Computed values

We ran Tersoff (force field) on zinc-blende Si0.5Ge0.5 (space group No. 216) (uniaxial strain ∥ [001]: -1%) and found that its energy relative to the unstrained cell is 0.722 meV/atom and its uniaxial stress, positive in tension is -1.081 GPa.

When strontium orthovanadate (space group No. 5) (under biaxial strain of +1.6% in the (001) plane) is calculated with PET-OMAD-S+D3(BJ) (machine-learned potential), the energy relative to the unstrained cell is 2.867 meV/atom and the mean in-plane stress, positive in tension is 2.065 GPa.

We ran DFT (r2SCAN) on Ti5Te4 (space group No. 87) (uniaxial strain ∥ [110]: -2%) and found that its energy relative to the unstrained cell is 2.804 meV/atom and its uniaxial stress, positive in tension is -2.058 GPa.

We ran DFT-PBEsol on silver hydrogen fluoride (space group No. 194) (under biaxial strain of +0.8% in the (0001) plane) and found that its energy relative to the unstrained cell is -0.035 meV/atom and its mean in-plane stress, positive in tension is 0.165 GPa.

We ran DFT-PBEsol on SiN2 (space group Pa-3) (+1.2% uniaxial strain along [001]) and found that its energy relative to the unstrained cell is 2.192 meV/atom and its uniaxial stress, positive in tension is 8.076 GPa.

We ran PET-MAD-S 1.6 (machine-learned potential) on Al6GaP4As3 (space group No. 160) (under biaxial strain of +1.6% in the (0001) plane) and found that its energy relative to the unstrained cell is 5.542 meV/atom and its mean in-plane stress, positive in tension is 2.544 GPa.

When Y3Tl (space group No. 221) (+1.5% biaxial strain in (111), no Poisson relaxation) is calculated with SevenNet-0 (machine-learned potential), the energy relative to the unstrained cell is 3.607 meV/atom and the mean in-plane stress, positive in tension is 1.258 GPa.

We ran vdW-DF2 on ZnCdHg4S2Se4 (space group Cm) (+4.5% biaxial strain in the (100) plane) and found that its energy relative to the unstrained cell is 19.78 meV/atom and its mean in-plane stress, positive in tension is 2.286 GPa.

When BaLa2Ir (space group No. 166) (under biaxial strain of +1% in the (0001) plane) is calculated with PET-OMat-S (machine-learned potential), the energy relative to the unstrained cell is 1.393 meV/atom and the mean in-plane stress, positive in tension is 0.538 GPa.

We ran PBE0 on Pb4Cd2Te5Se (space group C2/m) (-2% biaxial strain in the (001) plane) and found that its energy relative to the unstrained cell is 5.229 meV/atom and its mean in-plane stress, positive in tension is -1.348 GPa.

When NbW5Mo (space group No. 42) (under biaxial strain of +2.25% in the (001) plane) is calculated with PET-MAD-S 1.6 (machine-learned potential), the energy relative to the unstrained cell is 18.54 meV/atom and the mean in-plane stress, positive in tension is 7.904 GPa.

When TiPd3 (space group No. 59) (under biaxial strain of +3% in the (001) plane) is calculated with DFT-PBEsol, the energy relative to the unstrained cell is 23.38 meV/atom and the mean in-plane stress, positive in tension is 8.399 GPa.

We ran DFT (r2SCAN) on SrHg2InBi (space group No. 12) (under biaxial strain of +2% in the (010) plane) (remark: doubtful) and found that its energy relative to the unstrained cell is 3.279 meV/atom.

When NiAgCuAl (space group No. 47) (under biaxial strain of +1% in the (001) plane) is calculated with EAM (force field) (remark: doubtful: it relaxed to a cell whose proportions differ from the given one's by over 8%), the energy relative to the unstrained cell is 0.932 meV/atom and the mean in-plane stress, positive in tension is 1.002 GPa.

When CrFe3Te4 (space group P-43m) (-3% biaxial strain in the (001) plane, other dimensions held) is calculated with DFT (r2SCAN) (remark: doubtful), the energy relative to the unstrained cell is 2.550 meV/atom and the mean in-plane stress, positive in tension is -0.948 GPa.

When boron nitride (space group No. 187) (uniaxial strain ∥ [1-100]: +3%) is calculated with r2SCAN+rVV10, the energy relative to the unstrained cell is 20.73 meV/atom and the uniaxial stress, positive in tension is 25.30 GPa.